* Sc$_{5}$ZrSb$_{6}$ [C2/m, No. 12], neutral Sc monovacancy (V$_{Sc}$) (site 3 of 3), 48-atom supercell, elemental reference states: r2SCAN+D3(BJ)-ATM formation energy 3.18 eV